Computed values

[DFT-HSE06] Sc3In2GaN6 (Pm), Cd substituting for Sc (site 3 of 3), 1 in 12: calculated largest spacing between adjacent energy levels near the Fermi level = 1.699 eV, calculated E_gap (HOMO-LUMO) = 0.000 eV, total magnetization of the cell = 1 Bohr magnetons, highest spin moment of any atom = 0.179 Bohr magnetons
[DFT-HSE06] TiNi2Si3(101) slab (No. 139), d_slab = 7.3 Å: work function φ = 4.49 eV
[DFT-HSE06] Au8InSn2(100) slab (No. 12), d_slab = 14.7 Å (remark: doubtful: it includes the strain energy of another functional's geometry): γ_surf = 0.50 J m⁻²
[DFT-PBEsol] Y8RuCu2(110) slab (No. 12), d_slab = 9.6 Å: γ_surf = 1.17 J m⁻²
[MACE-MPA-0 (machine-learned potential)] SnPt3SSe7 (No. 156), neutral Pt vacancy (site 3 of 3), pure-element reservoirs, 48-atom supercell (remark: doubtful: it includes the strain energy of another functional's geometry): E_form = 2.35 eV
[MACE-MPA-0 (machine-learned potential)] Ti2NbCN2 (No. 107), neutral Ti vacancy (next to 1 C and 5 N), pure-element reservoirs, 54-atom supercell: E_form = 4.00 eV
[DFT-r2SCAN] Pd5Au2Ag (Pbam), Cu substituting for Ag, 1 in 4: near-Fermi-level density of states (DOS, window half-width ≈ 0.4 eV) = 1.000 states/eV per atom
[SevenNet-l3i5 (machine-learned potential)] Pt4Au5 (No. 139): lowest Γ-point phonon frequency excluding acoustic modes (imaginary reported as negative) = 42.01 1/cm
[DFT-HSE06] Cs4SSe (No. 166), I at the S position, 1/4 substitution: highest spin moment of any atom = 0.007 Bohr magnetons
[DFT-r2SCAN] NbCoSi(001) slab (No. 129), d_slab = 18.5 Å: average nearest-neighbor distance ⟨dNN⟩ = 2.413 Å, slab thickness between the outermost nuclei = 16.19 Å, minimum distance between any two atoms = 2.286 Å
[MACE-MPA-0 (machine-learned potential)] Ca2AuGe2 (No. 12), Ta at the Ca position (11-fold site), 1/12 substitution: substitution energy E_sub = 2.94 eV
[r2SCAN+rVV10] Cd5SSe4 (No. 119): mean atomic volume = 27.7 Å3/atom
[PET-MAD-S 1.6 (machine-learned potential)] Sc5Pt4Ga (No. 123), Al at the Ga position, 1/4 substitution: substitution energy E_sub = 0.16 eV
[revTPSS] RuAgSn4 (No. 69), neutral Ag antisite on the Ru site, 24 atoms per supercell: near-Fermi-level density of states (DOS, window half-width ≈ 0.4 eV) = 0.355 states/eV per atom
[PBEsol+U] zinc diarsenide(001) slab (No. 14), d_slab = 11.7 Å (remark: doubtful: it includes the strain energy of another functional's geometry): γ_surf = 0.64 J m⁻²
[BEEF-vdW] GeCu2O4 (C2/c), B substituting for Ge, 1 in 4 (remark: doubtful): total magnetization of the cell = 0.075 Bohr magnetons, highest spin moment of any atom = 0.479 Bohr magnetons